DFT results

tetragonal CsCaP (P4/nmm, #129); GGA-PBEsol; hole mass (harmonic mean over directions): 1.008 m_e; shear modulus (Hill average): 12.68 GPa; Young's modulus (Hill average): 32.36 GPa; elastic constant C11: 50.16 GPa; elastic constant C12: 8.35 GPa
Zn8S3SeTe4 (P3m1); GGA-PBEsol (remark: doubtful: the gap is so narrow that the bands may be inverted); hole mass (harmonic mean over directions): 0.218 m_e
Ir4As4TeSe3 (R3); TPSS; hole mass (harmonic mean over directions): 0.453 m_e
monoclinic LaYTl₂TeS₃ (Pm, #6); DFT-LDA; hole mass (harmonic mean over directions): 0.435 m_e
tetragonal ScKTe₂ (P-42₁m, #113); r²SCAN; hole mass (harmonic mean over directions): 0.500 m_e
trigonal LiYS₂ (P3m1, #156); r²SCAN; hole mass (harmonic mean over directions): 0.629 m_e
trigonal SrMg₅As₄ (P-3m1, #164); rMS-RPBEl; hole mass (harmonic mean over directions): 0.247 m_e
TlGaO2Cl2 (C2/c); SCAN+rVV10 (remark: doubtful); hole mass (harmonic mean over directions): 1.871 m_e
hexagonal CaCdNH (P6₃mc, #186); PBEsol+D3(BJ)-ATM; hole mass (harmonic mean over directions): 0.757 m_e; shear modulus (Hill average): 44.13 GPa; Young's modulus (Hill average): 109.9 GPa; elastic constant C11: 161.2 GPa; elastic constant C12: 43.19 GPa
rhombohedral NaSc₂BiO₆ (R3, #146); GGA-PBEsol (remark: doubtful); hole mass (harmonic mean over directions): 4.604 m_e
monoclinic Lu₃GaC₂F₄ (Cm, #8); r2SCAN+D3(BJ) (remark: doubtful); hole mass (harmonic mean over directions): 0.857 m_e
monoclinic barium metaantimonate (C2/m, #12); r2SCAN+D3(BJ) (remark: doubtful); hole mass (harmonic mean over directions): 2.631 m_e
trigonal LaPtAsO₆ (P312, #149); HISS (remark: doubtful); hole mass (harmonic mean over directions): 2.937 m_e
trigonal MgZnSe₂ (P3m1, #156); GGA-PBEsol; hole mass (harmonic mean over directions): 0.343 m_e; shear modulus (Hill average): 18.99 GPa; Young's modulus (Hill average): 51.12 GPa; energy relative to the P-4m2 structure: 2.98 meV/atom; Poisson's ratio (Hill average): 0.346
monoclinic Rb₄RhO₄ (C2/m, #12); GGA-PBEsol (remark: doubtful); hole mass (harmonic mean over directions): 5.558 m_e
cubic RbYRuH₆ (F-43m, #216); r²SCAN (remark: doubtful); hole mass (harmonic mean over directions): 5.729 m_e
Sr5CaAs4P2 (Amm2); TM (remark: doubtful: the gap is so narrow that the bands may be inverted); hole mass (harmonic mean over directions): 0.554 m_e
orthorhombic Mg₂ZrO₄ (Imma, #74); r²SCAN (remark: doubtful); hole mass (harmonic mean over directions): 1.796 m_e
HfSiGe2O8 (Pmmm); r2SCAN+rVV10; hole mass (harmonic mean over directions): 1.796 m_e
Cu2CoCrO4 (C2/m); GGA-PBEsol (remark: doubtful); hole mass (harmonic mean over directions): 3.869 m_e
tetragonal LuSi₂NbO₈ (I-4m2, #119); GGA-PBEsol; hole mass (harmonic mean over directions): 6.018 m_e; shear modulus (Hill average): 99.69 GPa; Young's modulus (Hill average): 258.9 GPa; elastic constant C11: 400.4 GPa; elastic constant C12: 63.42 GPa
trigonal BaLuO₆Br (P312, #149); r²SCAN (remark: doubtful); hole mass (harmonic mean over directions): 4.472 m_e
rhombohedral YInSTe (R3m, #160); optB88-vdW; hole mass (harmonic mean over directions): 0.327 m_e
orthorhombic Ga₂In₂BN₅ (Imm2, #44); r²SCAN; hole mass (harmonic mean over directions): 0.314 m_e
monoclinic TlSrFCl₂ (P2₁/m, #11); rev-vdW-DF2 (remark: doubtful); hole mass (harmonic mean over directions): 2.080 m_e
Sc4Y3N7 (Immm); r²SCAN; hole mass (harmonic mean over directions): 0.367 m_e
AlBAs2 (P-4m2); DFT-LDA; hole mass (harmonic mean over directions): 0.223 m_e
Na2ZnSnSeS3 (Cm); AM05+U (remark: doubtful); hole mass (harmonic mean over directions): 1.335 m_e
orthorhombic BiGaTe₃ (Cmc2₁, #36); r2SCAN+D3(BJ); hole mass (harmonic mean over directions): 0.673 m_e
triclinic LiOsCl₆ (P-1, #2); GGA-PBEsol (remark: doubtful: the gap is so narrow that the bands may be inverted); hole mass (harmonic mean over directions): 1.409 m_e
cubic MgZn₃Se₄ (P-43m, #215); r²SCAN; hole mass (harmonic mean over directions): 0.340 m_e
trigonal CsScCdBr₆ (P312, #149); r²SCAN (remark: doubtful); hole mass (harmonic mean over directions): 3.794 m_e